silver solute at the Σ9 (221)[1$\bar{1}$0] coincidence-site-lattice symmetric tilt boundary in bcc molybdenum, substituting on the most open Mo site, one solute atom per 0.89 nm²; r2SCAN (remark: this method missed its lab check); E$_{seg}$ vs. substitutional solute in bulk Mo (E$_{seg}$ < 0: segregation favored): -1.11 eV